Calculated properties

Within DFT (PBEsol), V_Cd⁰ (site 2 of 2) in Mg2Cd2Zn3O7 in R3m, rhombohedral (42-atom cell, μi = μi(pure element)) is found to have a formation energy E_f of 4.6 eV.
A neutral Ge-on-Au antisite in ZrAuGe2 in P4/mmm (32-atom cell, from the pure elements) was studied in hybrid DFT (HSE06) (remark: doubtful: it includes the strain energy of another functional's geometry), where its formation energy E_f equals 0.8 eV.
V_Al⁰ in NiAl6 in R-3, rhombohedral (63-atom host supercell, Ni-rich regime) was studied in DFT (r2SCAN), where its formation energy E_f equals 0.6 eV.
Within DFT (PBEsol), a neutral Yb vacancy in YbAl2Ge2 in P-3m1 (30-atom cell, from the pure elements) is found to have a formation energy E_f of 3.0 eV.
V_V⁰ (next to 2 S, 2 Se and 8 V) in V5Se2S2 in C2/m, monoclinic (27-atom cell, μi = μi(pure element)) was studied in DFT (LDA) (remark: doubtful: it includes the strain energy of another functional's geometry), where its formation energy E_f equals 2.0 eV.
Within DFT (r2SCAN), Sn_i⁰ in AuInSn in Cm, monoclinic (36-atom cell, μi = μi(pure element)) is found to have a formation energy E_f of 2.0 eV.
Within DFT (r2SCAN), O_i⁰ in HfTa5Mo6 in Immm, orthorhombic (24-atom cell, μi = μi(pure element)) is found to have a formation energy E_f of -3.1 eV.
Within DFT (PBEsol), V_Co⁰ in Co2Pt in I4/mmm, tetragonal (27-atom host supercell, Pt-rich regime) is found to have a formation energy E_f of 1.7 eV.
Within DFT (PBEsol), V_Ge⁰ (site 1 of 3) in SnGe3Si10 in R3m, rhombohedral (42-atom cell, μi = μi(pure element)) is found to have a formation energy E_f of 3.2 eV.
B_Al⁰ in AlBN2 in R3m, rhombohedral (52-atom cell, μi = μi(pure element)) was studied in DFT (r2SCAN), where its formation energy E_f equals 0.3 eV.
Within vdW-DF-cx, V_Te⁰ in Cd4Se3Te in P-4m2, tetragonal (32-atom cell, μi = μi(pure element)) (remark: doubtful: it includes the strain energy of another functional's geometry) is found to have a formation energy E_f of 2.4 eV.
Within mBEEF, a neutral N vacancy (site 1 of 3) in Hf5TiC3N3 in P3m1 (36-atom cell, from the pure elements) (remark: doubtful: it includes the strain energy of another functional's geometry) is found to have a formation energy E_f of 2.8 eV.
O_i⁰ in VNbMo2O10 in P4mm, tetragonal (28-atom cell, μi = μi(pure element)) was studied in DFT (PBEsol), where its formation energy E_f equals -0.4 eV.
A neutral Sc vacancy (8-fold site) in Sc6Zn5Si in Cmmm (36-atom cell, from the pure elements) was studied in r²SCAN+rVV10, where its formation energy E_f equals 2.3 eV.
Within DFT (r2SCAN), As_Sb⁰ (site 1 of 4) in Ga8AsSb7 in Amm2, orthorhombic (32-atom cell, μi = μi(pure element)) is found to have a formation energy E_f of -0.2 eV.
Within DFT (r2SCAN), a neutral Si-on-Fe antisite (site 3 of 6) in Fe14CoSi in Cmmm (32-atom cell, from the pure elements) is found to have a formation energy E_f of -0.9 eV.
Within hybrid DFT (HSE06), V_Al⁰ (next to 2 As and 2 P) in Ga2Al2P3As in Pm, monoclinic (32-atom cell, μi = μi(pure element)) (remark: doubtful: it includes the strain energy of another functional's geometry) is found to have a formation energy E_f of 5.4 eV.
C_i⁰ in Mg3HfPd4 in I4/mmm, tetragonal (32-atom cell, μi = μi(pure element)) was studied in DFT (r2SCAN), where its formation energy E_f equals 1.9 eV.
A neutral Si-on-Ge antisite (site 3 of 6) in SnSi7Ge8 in Pmm2 (32-atom cell, from the pure elements) was studied in MACE-MPA-0 (machine-learned potential), where its formation energy E_f equals 0.0 eV.
Within DFT (r2SCAN), V_La⁰ (next to 3 Sn and 3 Te) in La6Sn2Te3S in P-1, triclinic (36-atom cell, μi = μi(pure element)) is found to have a formation energy E_f of 3.9 eV.
Within WC, V_Y⁰ in YSc2ZrSb2 in I4mm, tetragonal (30-atom cell, μi = μi(pure element)) (remark: doubtful: it includes the strain energy of another functional's geometry) is found to have a formation energy E_f of 3.0 eV.
V_Co⁰ in CoAl5 in I4/mcm, tetragonal (24-atom host supercell, Al-rich regime) was studied in PET-OMat-S (machine-learned potential), where its formation energy E_f equals 1.2 eV.
Within DFT (r2SCAN), V_Pt⁰ in Y5Rh2Pt in Fmmm, orthorhombic (32-atom cell, μi = μi(pure element)) is found to have a formation energy E_f of 3.7 eV.
V_Ba⁰ in Ba2In7Al in P-4m2, tetragonal (30-atom cell, μi = μi(pure element)) was studied in SOGGA11 (remark: doubtful: it includes the strain energy of another functional's geometry), where its formation energy E_f equals 3.0 eV.
Within DFT (PBEsol), a neutral P vacancy (next to 3 Ca and 4 Mg) in CaMg5P4 in P-3m1 (40-atom cell, from the pure elements) is found to have a formation energy E_f of 3.6 eV.
Within LAK, Ti_W⁰ in TiNbWN3 in P3m1, trigonal (24-atom cell, μi = μi(pure element)) (remark: doubtful: it includes the strain energy of another functional's geometry) is found to have a formation energy E_f of -3.0 eV.
Within OFR2, Ga_Sb⁰ (site 3 of 8) in GaAl7Sb8 in Cm, monoclinic (32-atom cell, μi = μi(pure element)) (remark: doubtful: it includes the strain energy of another functional's geometry) is found to have a formation energy E_f of 1.9 eV.
Within DFT (PBEsol), Sc_Sn⁰ in Sc3SnCN in P-3m1, trigonal (36-atom cell, μi = μi(pure element)) is found to have a formation energy E_f of 1.5 eV.
V_Te⁰ (site 2 of 3) in Pb4GeTe5 in C2/m, monoclinic (30-atom cell, μi = μi(pure element)) was studied in TM (remark: doubtful: it includes the strain energy of another functional's geometry), where its formation energy E_f equals 2.2 eV.
Within optB88-vdW, a neutral Ti-on-Ge antisite (next to 5 Ge, 2 Mo and 3 Ti) in TiMo2Ge6 in C222 (36-atom cell, from the pure elements) (remark: doubtful: it includes the strain energy of another functional's geometry) is found to have a formation energy E_f of -0.3 eV.
Within PET-OMat-S (machine-learned potential), Sb_Zn⁰ in Cs2K2ZnSb2 in R-3m, rhombohedral (28-atom cell, μi = μi(pure element)) is found to have a formation energy E_f of 0.6 eV.
A neutral Pb vacancy (site 1 of 6) in Pb6Cd2SeTe7 in Pm (32-atom cell, from the pure elements) was studied in r²SCAN+rVV10, where its formation energy E_f equals 2.0 eV.